First-principles data

DFT-r2SCAN predicts that H substituting for O (H_O) (next to 4 Ca) in calcium pyrotantalate (Ca₂Ta₂O₇) in Fd-3m (1 in 28) (remark: doubtful: the moment doesn't fit the electron count, so bands are partly filled on this k-mesh) has a computed largest energy gap near the Fermi level of 3.275 eV and a computed E_LUMO − E_HOMO of 0.000 eV.
AM05 predicts that a neutral O interstitial (Oᵢ) in CaGa₂As₂O₇ in R32 (36-atom cell) has a computed largest energy gap near the Fermi level of 3.525 eV and a computed E_LUMO − E_HOMO of 3.525 eV.
DFT-HSE06 predicts that a neutral Zn vacancy (V_Zn) (site 1 of 2) in MgCdZn₆Se₈ in P-4m2 (32-atom cell) (remark: doubtful: a hybrid seldom loses a moment, so this one has probably kept a false state from its start) has a computed largest energy gap near the Fermi level of 2.256 eV, a computed E_LUMO − E_HOMO of 0.000 eV, a net μ_spin per cell of 0.059 μB and a largest on-site spin moment of 0.021 μB.
TM predicts that RbScTe₂ in P6₃/mmc has a computed largest energy gap near the Fermi level of 0.986 eV and a computed E_LUMO − E_HOMO of 0.986 eV.